Calculated properties

compound & system & theory & remark & result \\
\hline
the aqueous cleavage of the Si-O bond of SiF3-OSi(NH2)3 (a cluster model of silicon oxynitride) by HF & 3 further explicit waters, etchant at 1 mol/L, associative path & ωB97M-V/C-PCM//B3LYP-D4 & this method missed its lab check & Gibbs free energy of activation ΔG‡ at 25 °C for the greatest climb from the reactants or any previously reached minimum (whether or not on the path) 39.1 kJ mol⁻¹; common logarithm of the transition-state theory (TST) rate per bond per second in 1 molar etchant at 25 °C 5.9 \\
a-Al₂O₃/a-SiO₂ interface with a nearby oxygen vacancy & d = 3.0 Å from interface 2 into a-SiO₂, local coordination 2 × Si, EF = EV (a-Al₂O₃), μ ref. O₂ molecule & r²SCAN & one site in one model; not checked against measurements & formation energy (q = +1) 4.33 eV; formation energy (q = 0) 5.57 eV \\